Crystal & Symmetry & System & Theory & Remark & Electron band mass [mₑ] \\
\hline
TiSi$_{2}$O$_{6}$ & #21 & - & GGA-PBE & doubtful & 3.33 \\
YGaAl2N4 & Pmmm & - & AM05 & - & 0.34 \\
cubic perovskite CsTlCl$_{3}$ & #225 & +1.5% uniaxial strain along [111] & PBEsol+D3 & - & 0.19 \\
ordered CdSe$_{0.4}$Te$_{0.6}$ & #160 & - & r²SCAN & - & 0.09 \\
SnGeSi$_{2}$O$_{8}$ & #156 & - & GGA-PBEsol & - & 0.58 \\
Pb$_{3}$CdSe$_{4}$ & #12 & +3% biaxial strain in the (100) plane, other dimensions held & GGA-PBEsol & - & 0.19 \\
Mg$_{2}$Pb$_{4}$S$_{5}$Se & #156 & - & GGA-PBE & - & 0.55 \\
Cd$_{2}$TiSnO$_{6}$ & #146 & - & GGA-PBEsol & - & 0.32 \\